* K3FeSe3 in P21/c: r²SCAN site-averaged Fe spin moment (incl. induced contributions) 4.67 Bohr magnetons